Computed values

crystal  space group  functional  result
La2PtAg  P21/m  DFT (r2SCAN)  elastic modulus c11 79.3 GPa; elastic modulus c12 66.9 GPa; elastic modulus c13 51.8 GPa; elastic modulus c22 90.6 GPa; elastic modulus c23 62.3 GPa; elastic modulus c33 77.6 GPa
MgMn4Ta4Nb4O24  P1, No. 1  r²SCAN+U  elastic modulus c11 269 GPa; elastic modulus c12 99.5 GPa; elastic modulus c13 107 GPa; elastic modulus c22 211 GPa; elastic modulus c23 95.0 GPa; elastic modulus c33 204 GPa
C24H16Cu4N30  P-1, No. 2  r²SCAN+rVV10  elastic modulus c24 -0.6 GPa; elastic modulus c25 0.2 GPa; elastic modulus c26 -7.6 GPa; elastic modulus c34 -2.6 GPa; elastic modulus c35 -0.7 GPa; elastic modulus c36 -1.6 GPa
ZrNbO4  C2/m, No. 12  DFT (r2SCAN)  elastic modulus c44 24.0 GPa; elastic modulus c55 36.4 GPa; elastic modulus c66 36.4 GPa; elastic modulus c15 1.6 GPa; elastic modulus c25 0.0 GPa; elastic modulus c35 0.4 GPa
CoC4O4·4H2O  C2/c, No. 15  r²SCAN+U+rVV10  elastic modulus c46 -4.1 GPa
Y7Mg2Co2  Imm2  DFT (r2SCAN)  elastic modulus c11 75.2 GPa; elastic modulus c12 28.6 GPa; elastic modulus c13 28.7 GPa; elastic modulus c22 72.3 GPa; elastic modulus c23 34.5 GPa; elastic modulus c33 62.7 GPa
Sr2ZnSbAs  P2_1/m, No. 11  r²SCAN+rVV10  elastic modulus c46 -1.7 GPa
titanite-type MnSi2O5  -  r²SCAN+U  elastic modulus c44 67.1 GPa; elastic modulus c55 123 GPa; elastic modulus c66 70.5 GPa; elastic modulus c15 36.6 GPa; elastic modulus c25 13.9 GPa; elastic modulus c35 -0.6 GPa
YNbSi  I4/mmm  DFT (r2SCAN)  elastic modulus c11 140 GPa; elastic modulus c12 132 GPa; elastic modulus c13 53.6 GPa; elastic modulus c33 197 GPa; elastic modulus c44 73.2 GPa; elastic modulus c66 104 GPa
SnS2O6F2  P21/c  r²SCAN+rVV10  elastic modulus c11 35.1 GPa; elastic modulus c12 17.0 GPa; elastic modulus c13 8.6 GPa; elastic modulus c22 30.5 GPa; elastic modulus c23 10.5 GPa; elastic modulus c33 51.2 GPa
SrAgScS3  P21/m  DFT (r2SCAN)  elastic modulus c46 2.5 GPa
Ni12Sn3Si  P4/mmm, No. 123  DFT (r2SCAN)  elastic modulus c11 289 GPa; elastic modulus c12 146 GPa; elastic modulus c13 154 GPa; elastic modulus c33 284 GPa; elastic modulus c44 114 GPa; elastic modulus c66 113 GPa
YIrIn  P-62m, No. 189  DFT (r2SCAN)  elastic modulus c11 171 GPa; elastic modulus c12 99.1 GPa; elastic modulus c13 98.3 GPa; elastic modulus c33 145 GPa; elastic modulus c44 49.2 GPa
tau1-Fe3Al3Si2  -  DFT (r2SCAN)  elastic modulus c11 261 GPa; elastic modulus c12 100 GPa; elastic modulus c13 72.7 GPa; elastic modulus c22 271 GPa; elastic modulus c23 81.8 GPa; elastic modulus c33 305 GPa
Ba2CaGa2  R-3m, No. 166  DFT (r2SCAN)  elastic modulus c11 41.6 GPa; elastic modulus c12 25.9 GPa; elastic modulus c13 2.9 GPa; elastic modulus c33 53.8 GPa; elastic modulus c44 12.0 GPa; elastic modulus c14 5.5 GPa
C15H16O2S  P-1, No. 2  r²SCAN+rVV10  elastic modulus c24 -1.3 GPa; elastic modulus c25 0.5 GPa; elastic modulus c26 -1.3 GPa; elastic modulus c34 3.7 GPa; elastic modulus c35 2.2 GPa; elastic modulus c36 -0.4 GPa